First-principles data

| crystal | symmetry | case | theory | result |
|---|---|---|---|---|
| WC-type MoN | P$\bar{6}$m2 | (11$\bar{2}$0) surface plane, t$_{film}$ = 8.5 Å | PBEsol | mean nearest-neighbor separation 2.105 Å; height difference between the highest and lowest nuclei in the film 6.991 Å; smallest interatomic separation 2.063 Å |
| ordered In$_{0.5}$Ga$_{0.5}$Sb | P3m1 | (11$\bar{2}$0) surface plane, t$_{film}$ = 8.9 Å | PBEsol | EA 3.9 eV |